AlGaS$_4$Sr in P4/nbm, no. 125 by GGA-PBEsol (remark: without LO-TO splitting) => highest Γ-point phonon frequency 479 cm-1
Al$_5$Fe$_4$Ir in P4/mmm, no. 123 by GGA-PBEsol => min. optical phonon freq. at Γ (imag. as negative) 89.16 cm-1